Within HSE06, β-CeKF₄ is found to have a theoretical band gap of 4.7 eV.
GaIrHfMg (F4̄3m, no. 216) was studied in HSE06, where its theoretical band gap equals 0.0 eV.
ZnCdLi₂P₂ (R3m, no. 160) was studied in HSE06, where its theoretical band gap equals 1.8 eV.
TaTe₂ (C2/m, no. 12) was studied in r2SCAN+rVV10, where its theoretical band gap equals 0.0 eV.
Within HSE06, Sc₃MnMg₂S₈ (C2/m, no. 12) is found to have a theoretical band gap of 0.8 eV.
Within HSE06, TcRb₆F₁₂ (P1̄, no. 2) is found to have a theoretical band gap of 0.0 eV.
Sr4As2Se (Fd-3m) was studied in HSE06, where its theoretical band gap equals 1.6 eV.
CdBa₂SbP (P2₁/m, no. 11) was studied in HSE06, where its theoretical band gap equals 1.0 eV.
Within HSE06, ReBa₂TlO₆ (R3̄, no. 148) is found to have a theoretical band gap of 2.3 eV.
Ag₃Na₄KF₁₂ (Im3̄, no. 204) was studied in HSE06, where its theoretical band gap equals 0.0 eV.
Within HSE06, ZnMg₃O₄ (Pm3̄m, no. 221) is found to have a theoretical band gap of 4.2 eV.
PuAcPO₂ (Cmcm, no. 63) was studied in r2SCAN, where its theoretical band gap equals 0.4 eV.
NbMg₂LaN₄ (Pmn2₁, no. 31) was studied in HSE06, where its theoretical band gap equals 3.5 eV.
SnAu₂Pd₉ (P4/mmm, no. 123) was studied in HSE06, where its theoretical band gap equals 0.0 eV.
VNp₃Rb₃S₈ (R3̄m, no. 166) was studied in HSE06, where its theoretical band gap equals 1.2 eV.
Ta₂BaN₄ (Cc, no. 9) was studied in r2SCAN, where its theoretical band gap equals 2.9 eV.